DFT results

According to r2SCAN with semicore states, an In atom (bonded to 6 O at 2.10 to 2.31 Å) in amorphous InGaZnO4 of low density (5.24 g/cm³) (defect-free, quenched sample 3) (remark: such values missed their lab check, which had only other elements; a learned potential made the glass) has a C_Q (e²qQ/h) of ¹¹⁵In of -155 MHz.